DFT results

r2SCAN+rVV10 run on K₂Zn₃Cl₈ (potassium zinc chloride) [No. 12] finished: me* at 4° from a = 0.45 m_e, electron effective mass along the b axis = 0.47 m_e, me* at 4° from the ab-plane normal = 0.52 m_e
DFT (r2SCAN) run on BaNiN (barium nickel nitride) [No. 123] (remark: metallic, and in good metals electrons carry most of the heat) finished: ratio of bulk modulus to shear modulus = 2.09, P-wave velocity VP = 4.85 km/s, shear sound velocity = 2.62 km/s, average acoustic velocity = 2.93 km/s, Debye temperature θD = 324 K, lower limit of lattice thermal conductivity = 0.78 W/(m K)
DFT (r2SCAN) run on TaVFe₂ intermetallic [No. 123] finished: interband part of Im ε(ω) at a photon energy of 3 eV = 20, interband part of Im ε(ω) at a photon energy of 5 eV = 11
DFT (r2SCAN) run on Ba₂Pt₆ZnSn intermetallic [No. 12] finished: formation energy = -0.69 eV/atom
DFT (r2SCAN) run on Ba₂Pd₅Si₄ (barium palladium silicide) [No. 64] finished: Ba 5d projected DOS at the Fermi level (states/eV per Ba atom) = 0.44, Pd 4d projected DOS at the Fermi level (states/eV per Pd atom) = 0.19, Si 3p projected DOS at the Fermi level (states/eV per Si atom) = 0.36
DFT (r2SCAN) run on Ca5Ni9P7 [P-6] finished: nickel 3d occupation number per atom = 8.9, EF-referenced center of mass of the occupied Ni 3d partial DOS = -2.19 eV, phosphorus 3p occupation number per atom = 4.2, EF-referenced center of mass of the occupied P 3p partial DOS = -4.07 eV
DFT (r2SCAN) run on VFeNi₆ intermetallic [No. 123] (remark: metallic, and in good metals electrons carry most of the heat) finished: ratio of bulk modulus to shear modulus = 2.04, P-wave velocity VP = 6.52 km/s, shear sound velocity = 3.55 km/s, average acoustic velocity = 3.96 km/s, Debye temperature θD = 533 K, lower limit of lattice thermal conductivity = 1.5 W/(m K)
DFT (r2SCAN) run on Mn₅As₄ (manganese arsenide) [No. 36] finished: Mn 3d projected DOS at the Fermi level (states/eV per Mn atom) = 0.31, As 4s projected DOS at the Fermi level (states/eV per As atom) = 0.017, As 4p projected DOS at the Fermi level (states/eV per As atom) = 0.31
DFT (r2SCAN) run on Ti₂PdSi₂ (titanium palladium silicide) [No. 127] finished: atomic volume = 14.7 Å3/atom
DFT (r2SCAN) run on La3Mg2Pt3 [P63/mcm] finished: electron population outside the atomic regions per formula unit = 0.10
DFT (r2SCAN) run on In3Ga2 [P4/mbm] (remark: metallic, and in good metals electrons carry most of the heat) finished: ratio of bulk modulus to shear modulus = 6.63, P-wave velocity VP = 2.82 km/s, shear sound velocity = 1.00 km/s, average acoustic velocity = 1.14 km/s, Debye temperature θD = 118 K, lower limit of lattice thermal conductivity = 0.33 W/(m K)
DFT (r2SCAN) run on BaPdCuSn₂ intermetallic [No. 119] finished: average QTAIM charge of Ba = 1.28 e, average QTAIM charge of Pd = -0.76 e, average QTAIM charge of Cu = -0.26 e, average QTAIM charge of Sn = -0.13 e
r2SCAN+rVV10 run on Rb₄CeU₃Te₈ (rubidium cerium uranium telluride) [No. 166] finished: electron effective mass m* = 0.61 m_e
r2SCAN+rVV10 run on TlCuRhCl₆ (thallium copper rhodium chloride) [No. 5] finished: hole effective mass at 3° from [101] = 2.1 m_e, hole effective mass along [010] = 5.2 m_e, hole effective mass at 11° from [10−1] = 7.2 m_e
r2SCAN+U run on LiMn₂F₇ (lithium manganese fluoride) [No. 15] finished: magnetic polarization J = 0.82 T
DFT (r2SCAN) run on PaFeSi [Cmcm] finished: average QTAIM charge of Pa = 1.31 e, average QTAIM charge of Fe = -0.61 e, average QTAIM charge of Si = -0.70 e
r2SCAN+U+rVV10 run on KHg₂MnBr₈ (potassium mercury manganese bromide) [No. 2] finished: nearest-neighbour Mn–Br distance = 2.44 Å, nearest-neighbour Hg–Br distance = 2.61 Å, nearest-neighbour K–Br distance = 3.24 Å
DFT (r2SCAN) run on Li2S2 [P42/mnm] finished: conduction-band density-of-states effective mass = 1.6 m_e, CB effective density of states at 300 K = 5.2e+19 per cm³, energy separation between the two lowest conduction bands = 0.85 eV, hole effective mass = 1.0 m_e, hole DOS mass mdh = 4.0 m_e, Nv at 300 K = 2e+20 per cm³
DFT (r2SCAN) run on YPdSi [Imm2] finished: average QTAIM charge of Y = 1.73 e, average QTAIM charge of Pd = -1.17 e, average QTAIM charge of Si = -0.56 e
DFT (r2SCAN) run on La₂NiGa₂ intermetallic [No. 12] finished: G = 14.3 GPa, Young's modulus (Y) = 39.8 GPa, Poisson's ratio (μ) = 0.39, mass density = 6.59 g cm⁻³, bulk modulus of elasticity = 58.1 GPa, elastic anisotropy index Aᵁ = 5.6
r2SCAN+rVV10 run on GdLiPo₂ [No. 166] finished: asymmetry parameter of the electric field gradient at Po = 0.09
DFT (r2SCAN) run on Ag2Au4Zn5 [C2/m] finished: real permittivity ε′ at 633 nm = -23, imaginary part of the dielectric function at 633 nm = 12
DFT (r2SCAN) run on Li₂MnZrS₄ (lithium manganese zirconium sulfide) [No. 10] finished: electron effective mass m* = 0.57 m_e
r2SCAN+U+rVV10 run on Al₂VBr₈ (aluminum vanadium bromide) [No. 15] finished: main component Vzz of the EFG tensor at Al = -1.43 ×10²¹ V/m², asymmetry parameter of the electric field gradient at Al = 0.38, Al quadrupolar coupling constant CQ (absolute value) = 5.06 MHz, max. NQR freq. (Al) = 1.48 MHz, main component Vzz of the EFG tensor at V = -0.56 ×10²¹ V/m², asymmetry parameter of the electric field gradient at V = 0.08
DFT (r2SCAN) run on Y₂Zn₃Ga₄Al intermetallic [No. 115] finished: Y 4d projected DOS at the Fermi level (states/eV per Y atom) = 0.51, Zn 3d projected DOS at the Fermi level (states/eV per Zn atom) = 0.013, Ga 4s projected DOS at the Fermi level (states/eV per Ga atom) = 0.054, Ga 4p projected DOS at the Fermi level (states/eV per Ga atom) = 0.23, Al 3p projected DOS at the Fermi level (states/eV per Al atom) = 0.11
DFT (r2SCAN) run on NaLi₂NpCl₆ (sodium lithium neptunium chloride) [No. 146] finished: atomic volume = 23.8 Å3/atom
r2SCAN+rVV10 run on C5H5Ag2Cl2NS [P21/c] finished: average Bader volume of Ag = 19.6 Å³, average Bader volume of C = 10.0 Å³, average Bader volume of N = 12.9 Å³, average Bader volume of H = 5.1 Å³, average Bader volume of S = 20.8 Å³, average Bader volume of Cl = 28.0 Å³
hybrid DFT (HSE06) run on AsSe₂ [No. 12] finished: calculated Eg (direct) = 1.15 eV, calculated SOC-corrected band gap = 1.07 eV
r2SCAN+rVV10 run on AmScSb (americium scandium antimonide) [No. 129] finished: interband part of Im ε(ω) at a photon energy of 0.5 eV = 23, interband part of Im ε(ω) at a photon energy of 0.75 eV = 17, interband part of Im ε(ω) at a photon energy of 1 eV = 12, interband part of Im ε(ω) at a photon energy of 1.25 eV = 11, interband part of Im ε(ω) at a photon energy of 1.5 eV = 8.6, interband part of Im ε(ω) at a photon energy of 2 eV = 8.4
DFT (r2SCAN) run on Pt3Cd [Pm-3m] finished: plasma energy = 6.20 eV, rms Fermi velocity ⟨v_F²⟩^(1/2) = 4.88 ×10⁵ m/s, ρ·λ = 6.75 ×10⁻¹⁶ Ω m²
DFT (r2SCAN) run on LaYO₃ (lanthanum yttrium oxide) [No. 73] finished: elastic constant C44 = 61.0 GPa, elastic constant C55 = 62.2 GPa, elastic constant C66 = 57.0 GPa
r2SCAN+U+rVV10 run on Cs₂MgVCl₆ (cesium magnesium vanadium chloride) [No. 164] finished: main component Vzz of the EFG tensor at Cl = -5.37 ×10²¹ V/m², asymmetry parameter of the electric field gradient at Cl = 0.56, Cl quadrupolar coupling constant CQ (absolute value) = 10.6 MHz, max. NQR freq. (Cl) = 5.58 MHz